Computed values

Calculations on Ga substituting for Zn in Ag3ZnIn3 (P63/mmc) (1 in 4) with r²SCAN yield a density of states within about 0.4 eV of the Fermi level of 0.320 states/eV per atom.
Calculations on As_{i} (q = 0) in Ca8As5Se (I-4, No. 82) (28-atom cell) with r²SCAN yield a density of states within about 0.4 eV of the Fermi level of 0.222 states/eV per atom.
Calculations on Y3NiSn5 (P31m, No. 157) with rev-vdW-DF2 yield a density of states within about 0.4 eV of the Fermi level of 0.608 states/eV per atom.
Calculations on Cu substituting for Co in Co2Al3 (I4/mmm) (1 in 10) with DFT-LDA yield a density of states within about 0.4 eV of the Fermi level of 0.496 states/eV per atom, a spin polarisation near the Fermi level of -5.15 %, a net spin moment of the cell of 3.515 μB and a largest spin moment on one atom of 0.565 μB.
Calculations on N_{i} (q = 0) in TaPt4 (C2/m, No. 12) (30-atom cell) with BEEF-vdW yield a density of states within about 0.4 eV of the Fermi level of 0.831 states/eV per atom.
Calculations on a neutral Ti vacancy in Ti2VAu (P42/mmc) (32-atom cell) with HSE yield a density of states within about 0.4 eV of the Fermi level of 0.485 states/eV per atom, a spin polarisation near the Fermi level of 5.96 %, a net spin moment of the cell of 6.087 μB and a largest spin moment on one atom of 1.786 μB.
Calculations on Pd_{Au} in NiAu2 (I4/mmm, No. 139) (1 in 18) with N12 yield a density of states within about 0.4 eV of the Fermi level of 1.312 states/eV per atom and a largest spin moment on one atom of 0.008 μB.
Calculations on a neutral Se vacancy (next to 4 Ni) in PdNi5Se8 (I-4m2) (28-atom cell) with SCAN yield a density of states within about 0.4 eV of the Fermi level of 0.530 states/eV per atom.
With r²SCAN+SOC, we obtain for Ra2ScWO6 (Fm-3m, No. 225) a density of states within about 0.4 eV of the Fermi level of 0.300 states/eV per atom.
Calculations on NbSn2Se5S (Cm, No. 8) with HSE06+D3(BJ) yield a density of states within about 0.4 eV of the Fermi level of 0.178 states/eV per atom and an energy of mixing from NbSn2S6 and NbSn2Se6 in the C2/m structure of -0.991 meV/atom.
Calculations on Pt2Ge (P31m, No. 157) with HSE (remark: doubtful) yield a density of states within about 0.4 eV of the Fermi level of 0.155 states/eV per atom.
With MS-B86bl, we obtain for Va_{Nb} (q = 0) in ZrNbSi2As2 (P4mm, No. 99) (24-atom cell) a density of states within about 0.4 eV of the Fermi level of 0.321 states/eV per atom.
With GGA-PBEsol, we obtain for Y_{i} (q = 0) in Y3Pd12Bi (P4/mmm, No. 123) (32-atom cell) a density of states within about 0.4 eV of the Fermi level of 0.327 states/eV per atom.
With HSE, we obtain for a neutral La vacancy (15-fold site) in La2AlSi (Pmc21) (32-atom cell) a density of states within about 0.4 eV of the Fermi level of 0.678 states/eV per atom.
Calculations on As_{Ni} (q = 0) in Mg2Ni3As (R-3m, No. 166) (24-atom cell) with AM05 yield a density of states within about 0.4 eV of the Fermi level of 0.469 states/eV per atom.
With TM, we obtain for AuGa2Se4 (P-42m) a density of states within about 0.4 eV of the Fermi level of 0.455 states/eV per atom.